Simulation summary

Compound, Symmetry, Functional, Electron band mass [mₑ]
ordered ZnBr0.5Cl1.5, Pmm2, r2SCAN+rVV10, 0.37
Sr3Ag2Fe2O5S2, I4/mmm, r²SCAN, 22.00
NaAlSiS4, Cmcm, r²SCAN, 0.42
ordered CdTe0.2S0.8, P3m1, r2SCAN+rVV10, 0.16
SmPO4, P6422, r²SCAN, 0.79
Na2CdSiS4, I-4, r²SCAN, 0.34
Tl2ZnMnF6, Fm-3m, r2SCAN+U, 0.51
Y4N2Te3, Pnna, r2SCAN+rVV10, 1.30
Sc11Sb3O24, P1, r²SCAN, 1.30
RbCuZnS2, Cmme, r²SCAN, 0.45
MnPdRuO6, C2/c, r2SCAN+U, 1.80
LiGaPaCl6, P-31c, r2SCAN+rVV10, 37.00
LiFeGe2O6, C2/c, r2SCAN+U, 47.00
TlInS2-III, -, r²SCAN, 0.32
TlSmMo2O8, Pbcn, r²SCAN, 2.20
BiMg30NiO32, Pmmm, r2SCAN+U, 0.60